{"compound": "monoclinic MgCd₅S₆", "space_group": "No. 8", "method": "PBE", "density [g cm⁻³]": 4.221, "average nearest-neighbour interatomic distance [Å]": 2.533, "lattice parameter a [Å]": 15.36, "lattice constant b [Å]": 4.173, "lattice parameter c [Å]": 9.902, "β (conventional cell) [degrees]": 105.2}
{"compound": "monoclinic V₃MnAu₄O₁₂", "space_group": "No. 8", "method": "PBE+U", "lattice parameter a [Å]": 19.26, "lattice constant b [Å]": 3.708, "lattice parameter c [Å]": 8.285, "β (conventional cell) [degrees]": 109.2}
{"compound": "α-Sr₂CrO₄", "method": "vdW-DF-cx", "net magnetization [μB/atom]": 0.28}
{"compound": "rocksalt titanium(III) nitride", "system": "-1% uniaxial deformation along [001]", "method": "MEAM (force field)", "wavenumber of the lowest-lying optical phonon at the Brillouin zone centre (negative if imaginary) [cm^-1]": 534.6}